First-principles data

| formula | symmetry | system | theory | result |
|---|---|---|---|---|
| single Nb atom on freestanding 1H-phase WSe2 monolayer with both Se atoms removed from each of two neighbouring columns | - | where it lands | r²SCAN+rVV10 | Bader charge on the Nb atom 0.78 e; m_Hirshfeld(Nb) 0.02 Bohr magnetons; net magnetic moment (spin) 1 Bohr magnetons; r_min(Nb–W) 2.58 Å; r_min(Nb–Se) 2.71 Å |
| Ti3SiC2 | P63/mmc | Nb_{i} diffusion | DFT-r2SCAN | q_Bader(Nb) at the transition state -0.09 e; magnetic moment of Nb at the transition state 0 Bohr magnetons; relaxation volume at the saddle point 15.5 Å³; shortest Nb-Si interatomic distance at the saddle point 2.43 Å; shortest Nb-Ti interatomic distance at the saddle point 2.44 Å |